InAl3N2P2 in Cm, on the lattice of InAl3N2As2 by r²SCAN → electronic DOS in a window of about ±0.2 eV centered on the Fermi energy 0.042 states/eV per atom
tetragonal GaAgS2 by AM05 → softest optical mode frequency at q = 0 (negative if unstable) 36.20 1/cm
BeCd4S5 in I-4, at 1 GPa by PBEsol (remark: without LO-TO splitting) → highest Γ-point phonon frequency 513 1/cm
tetragonal Ta2TiSb in P42/mmc by SevenNet-0 (machine-learned potential) → incompressibility 188 GPa